Computed values

When an interstitial fluorine atom in 4H-CSi is calculated with HSE (remark: a lower state may be missing; this method missed its lab check), the upper limit of the stable charge-state range is 1 e and the minimum stable charge state is -1 e.
We ran DD-RSH-CAM on palladium replacing zirconium in baddeleyite (O2Zr) (remark: a further charge may be stable) and found that its upper limit of the stable charge-state range is 0.00 e and its minimum stable charge state is -4 e.
When calcium replacing indium in zinc-blende AsIn (F-43m) is calculated with DD-RSH-CAM (remark: this method missed its lab check), the upper limit of the stable charge-state range is 0.00 e and the minimum stable charge state is -1 e.
When molybdenum replacing tin in α-OSn (P4/nmm) is calculated with DD-RSH-CAM (remark: a charge may not be stable; this method missed its lab check), the upper limit of the stable charge-state range is 1 e and the minimum stable charge state is 0.00 e.
When an interstitial arsenic atom in HfZrO4 (hafnium zirconium oxide) (P2_1) (an ordered alloy) is calculated with DD-RSH-CAM (remark: a lower state may be missing; this method missed its lab check), the upper limit of the stable charge-state range is 5 e.
When N_S adjacent to V_S in the same S plane, free-standing 2H-MoS2 single layer is calculated with dielectric-dependent range-separated hybrid r2SCAN, the largest stable q (signed) is 1 e and the lowest stable charge state is -1 e.
We ran r2SCAN with HSE06 band edges on an interstitial platinum atom in rutile O2Ti (P4_2/mnm) (remark: a further charge may be stable; a lower state may be missing) and found that its upper limit of the stable charge-state range is 4 e and its minimum stable charge state is 2 e.
When an interstitial arsenic atom in c-Si is calculated with HSE (remark: a lower state may be missing; this method missed its lab check), the upper limit of the stable charge-state range is 1 e and the minimum stable charge state is -1 e.
We ran DD-RSH-CAM on F on S's site in zinc-blende CdS (F-43m) (remark: this method missed its lab check) and found that its upper limit of the stable charge-state range is 1 e and its minimum stable charge state is 0.00 e.
We ran HSE on Nb on Hf's site beside a vacancy of S in free-standing monolayer 1T-HfS2 (remark: a further charge may be stable) and found that its largest stable q (signed) is 2 e and its lowest stable charge state is 0.00 e.
We ran DD-RSH-CAM on germanium replacing boron in h-BN (remark: this method missed its lab check) and found that its upper limit of the stable charge-state range is 1 e and its minimum stable charge state is -1 e.
When Zr on Ga's site in GaAl7N8 (Cm) (an ordered alloy) is calculated with DD-RSH-CAM (remark: a lower state may be missing; a further charge may be stable; this method missed its lab check), the upper limit of the stable charge-state range is 1 e and the minimum stable charge state is -1 e.
When an interstitial carbon atom in In3AlAs4 (indium aluminum arsenide) (P-43m) (an ordered alloy) is calculated with HSE (remark: a charge may not be stable; a lower state may be missing; this method missed its lab check), the upper limit of the stable charge-state range is 2 e.
We ran r2SCAN with HSE06 band edges on bismuth replacing gallium in alpha-GaN (remark: a further charge may be stable) and found that its upper limit of the stable charge-state range is 2 e and its minimum stable charge state is 0.00 e.
We ran r2SCAN with HSE06 band edges on Pb on Si's site in β-Si3N4 (P63/m) and found that its upper limit of the stable charge-state range is 0.00 e and its minimum stable charge state is -2 e.
When sulfur replacing oxygen in rutile O2Sn (P4_2/mnm) is calculated with DD-RSH-CAM (remark: a further charge may be stable), the upper limit of the stable charge-state range is 6 e and the minimum stable charge state is 0.00 e.
When iron replacing germanium in zinc-blende GeSi is calculated with DD-RSH-CAM (remark: a further charge may be stable; this method missed its lab check), the upper limit of the stable charge-state range is 0.00 e.
When nitrogen replacing oxygen in HfO2 (hafnium oxide) (P4_2/nmc) is calculated with HSE (remark: a further charge may be stable; not checked against measurements), the upper limit of the stable charge-state range is 5 e and the minimum stable charge state is -1 e.
When molybdenum replacing aluminum in YAl3N4 (yttrium aluminum nitride) (Cm) (an ordered alloy, on the 2a site with 4 N neighbours at a mean 1.95 Å) is calculated with r2SCAN with HSE06 band edges, the upper limit of the stable charge-state range is 3 e and the minimum stable charge state is -1 e.
When an interstitial silicon atom in corundum-type Ga2O3 is calculated with r2SCAN with HSE06 band edges (remark: a further charge may be stable; a lower state may be missing), the upper limit of the stable charge-state range is 4 e and the minimum stable charge state is 0.00 e.
When silver replacing cadmium in wurtzite CdSe is calculated with HSE (remark: a further charge may be stable), the upper limit of the stable charge-state range is 0.00 e and the minimum stable charge state is -1 e.
When an interstitial lithium atom in alpha-GeTe is calculated with r2SCAN+rVV10 with HSE06 band edges (remark: a lower state may be missing; this method missed its lab check), the upper limit of the stable charge-state range is 1 e and the minimum stable charge state is 0.00 e.
We ran DD-RSH-CAM on substitutional gold in diamond-cubic Ge (remark: a charge may not be stable; a further charge may be stable; this method missed its lab check) and found that its upper limit of the stable charge-state range is 1 e.
We ran DD-RSH-CAM on gold replacing germanium in GeSi3 (P-4m2) (an ordered alloy) (remark: this method missed its lab check) and found that its upper limit of the stable charge-state range is 1 e and its minimum stable charge state is -1 e.